Computed values

At the r²SCAN+rVV10 level, polar orthorhombic HfO2 (No. 29) with 3.12% of the anions replaced by N and 1.56% of the O sites vacant to balance charge (Hf32O61N2 cell, energetically most favorable orientation of this phase when held to the polar phase's (111) plane at -2% equibiaxial strain) shows a mean Bader charge of Hf of 2.71 e, a mean Bader charge of O of -1.36 e and a mean Bader charge of N of -1.73 e.

At the r²SCAN+rVV10 level, Pca2₁ HfO2 with an uncompensated oxygen-vacancy concentration of 1.56% of the O sublattice (Hf32O63 cell, energetically most favorable orientation of this phase when held to the polar phase's (001) plane at 0% equibiaxial strain) shows a mean Bader charge of Hf of 2.69 e and a mean Bader charge of O of -1.37 e.